Calculated properties

beta-Ga₂O₃, C_O-S_O complex, charge +1, spin 1/2, on the O site with 3 Ga at a mean 1.91 Å and the O site with 3 Ga at a mean 1.91 Å, about C1 symmetry, nucleus: Ga with 3 O at 1.82 to 1.88 Å and 1 C at 1.94 Å, 1.94 Å from the atom with the most spin by HSE06 (remark: this charge is never the stable one) => e²qQ/h for ⁶⁹Ga -31.3 MHz, ηQ 0.52, Voronoi spin population of the atom 0.009 electrons, s-projected spin magnetization within the atom's PAW sphere -0.002 electrons, atomic d spin population ρd (PAW sphere) 0.010 electrons
wurtzite GaN (P6₃mc), As_N-B_Ga complex, charge +1, spin 1/2, about Cs symmetry, nucleus: Ga with 3 N at 1.92 to 1.93 Å and 1 As at 2.31 Å, 2.31 Å from the atom with the most spin, mean of 2 alike by DD-PBE0 on HSE06 geometries => e²qQ/h for ⁶⁹Ga 13.0 MHz, Voronoi spin population of the atom 0.014 electrons